{"formula": "C interstitial near the 4H-SiC(11-20)/nitrided SiO2 interface", "case": "4H-SiC, 7.3 Å in from interface 2, coordinated by 1 C and 2 Si when charged +2 and by 1 C and 3 Si when charged -2", "xc": "HISS", "remark": "one site in one model; shallow levels aren't counted", "q(EF = E_VBM), 4H-SiC [e]": 2, "stable defect charge in the n-type limit (EF = E_CBM) of 4H-SiC [e]": -2}